Y2Ag3In [Fmmm]
functional: r²SCAN
electrons per atom (filled shells, In 5p): 2.7
band centre from the Fermi level (filled shells, In 5p): -2.13 eV

Ta14Pt [P42/mnm]
functional: r²SCAN
electrons per atom (filled shells, Ta 5d): 4.0
band centre from the Fermi level (filled shells, Ta 5d): -1.94 eV
electrons per atom (filled shells, Pt 5d): 8.7
band centre from the Fermi level (filled shells, Pt 5d): -4.65 eV

ScZr2Fe4Ge4 [Immm]
functional: r²SCAN
electrons per atom (filled shells, Sc 3d): 1.9
band centre from the Fermi level (filled shells, Sc 3d): -2.16 eV
electrons per atom (filled shells, Zr 4d): 3.2
band centre from the Fermi level (filled shells, Zr 4d): -2.44 eV
electrons per atom (filled shells, Fe 3d): 6.8
band centre from the Fermi level (filled shells, Fe 3d): -2.62 eV

Ho2Ni2In [P4/mbm]
functional: r²SCAN
electrons per atom (filled shells, In 5p): 2.4
band centre from the Fermi level (filled shells, In 5p): -2.41 eV

EuB2Se4 [I422]
functional: r²SCAN
electrons per atom (filled shells, Eu 5d): 1.2
electrons per atom (filled shells, Eu 4f): 7.0
band centre from the valence band top (filled shells, Eu 4f): -0.11 eV
electrons per atom (filled shells, B 2p): 2.3
electrons per atom (filled shells, Se 4p): 4.3
band centre from the valence band top (filled shells, Se 4p): -4.33 eV

Ba2CuAsP [Pmmn]
functional: r2SCAN+rVV10
electrons per atom (filled shells, Ba 5p): 6.0
band centre from the Fermi level (filled shells, Ba 5p): -13.11 eV
electrons per atom (filled shells, Cu 3d): 9.7
band centre from the Fermi level (filled shells, Cu 3d): -2.82 eV
electrons per atom (filled shells, As 4s): 1.8
band centre from the Fermi level (filled shells, As 4s): -9.64 eV

LaNi6Sn6 [Immm]
functional: r²SCAN
electrons per atom (filled shells, Sn 5s): 1.4
band centre from the Fermi level (filled shells, Sn 5s): -7.77 eV
electrons per atom (filled shells, Sn 5p): 2.8
band centre from the Fermi level (filled shells, Sn 5p): -3.69 eV

Ba2AuTeSe5 [Cmc21]
functional: r2SCAN+rVV10
electrons per atom (filled shells, Ba 5p): 6.0
band centre from the Fermi level (filled shells, Ba 5p): -12.74 eV
electrons per atom (filled shells, Au 5d): 9.5
band centre from the Fermi level (filled shells, Au 5d): -3.87 eV
electrons per atom (filled shells, Te 5s): 1.9
band centre from the Fermi level (filled shells, Te 5s): -11.88 eV